Calculated properties

zinc-blende indium phosphide, S_P–Va_P complex, charge +1, spin 1/2, about C1 symmetry, nucleus: In with 3 P at 2.56 to 2.62 Å and 1 In at 3.23 Å, 4.08 Å from the atom with the most spin; HSE06 (remark: this charge is never the stable one; the isotropic part lacks core polarization); ¹¹⁵In isotropic hyperfine constant: 993 MHz; axial hyperfine parameter b for indium-115 (with A∥ = a + 2b): 39.5 MHz
bixbyite indium oxide (Ia-3), point defect Os_In, charge +1, spin 1, on the In site with 6 O at a mean 2.18 Å, about Ci symmetry, nucleus: In with 6 O at 2.12 to 2.29 Å, 3.35 Å from the atom with the most spin, mean of 2 alike; PBEsol on HSE06 geometries (remark: the isotropic part lacks core polarization); ¹¹⁵In isotropic hyperfine constant: 119 MHz; axial hyperfine parameter b for indium-115 (with A∥ = a + 2b): 4.01 MHz